Computed values

* gas-phase ion-pair formation e⁻ + InCl2(NEt2) → InCl(NEt2)⁺ + Cl⁻ + e⁻: r²SCAN-D4//ωB97X-D3(BJ) (remark: not checked against measurements) thermochemical threshold energy at 0 K 6.98 eV
* the gas-phase dissociative ionization e⁻ + InMe(NHMe) → InMe⁺ + NHMe + 2 e⁻: B2GP-PLYP-D3(BJ)//ωB97X-D3(BJ) (remark: not checked against measurements) thermochemical threshold energy at 0 K 8.62 eV
* dissociative electron ionisation of an isolated SnS2 molecule into SnS⁺, atomic sulfur and 2 outgoing electrons: r²SCAN-D4//ωB97X-D3(BJ) (remark: not checked against measurements) thermochemical threshold energy at 0 K 11.70 eV
* gas-phase electron-impact reaction e + Ge(O)H2 → GeH2⁺ + O + 2e with the cation as loosely bound fragments: CCSD(T)//ωB97X-D3(BJ) (remark: not checked against measurements) thermochemical threshold energy at 0 K 13.52 eV
* the gas-phase ion-pair formation e⁻ + HfI(NMe2)3 → Hf(NMe2)3⁺ + I⁻ + e⁻: B2GP-PLYP-D3(BJ)//ωB97X-D3(BJ) (remark: not checked against measurements) thermochemical threshold energy at 0 K 6.69 eV
* the gas-phase dissociative electron attachment e⁻ + BOCl2 → BCl2⁻ + O: ωB97M-V//ωB97X-D3(BJ) (remark: not checked against measurements) thermochemical threshold energy at 0 K 4.49 eV
* gas-phase dissociative electron attachment e⁻ + SnMe(NMe2) → SnMe + NMe2⁻: B2GP-PLYP-D3(BJ)//ωB97X-D3(BJ) (remark: not checked against measurements) thermochemical threshold energy at 0 K 2.33 eV
* the gas-phase dissociative electron attachment e⁻ + GaMe2(CH2SiMe3) → GaMe(CH2SiMe3) + CH3⁻: r²SCAN-D4//ωB97X-D3(BJ) (remark: not checked against measurements) thermochemical threshold energy at 0 K 3.12 eV